Simulation summary

LDA predicts that hexagonal titanium monoselenide (TiSe) (space group P6_3/mmc) (-0.5% uniaxial strain along [0001]) has a min. optical phonon freq. at Γ (imag. as negative) of 178.8 cm-1.